Simulation summary

| crystal | symmetry | system | method | midgap formation energy [eV] |
|---|---|---|---|---|
| TeSe | P1 | F on Se's site, site 1a at 0.5 0.23 0.68, in the growth that favours it most | r2SCAN+rVV10 with HSE06 band edges | 1.14 |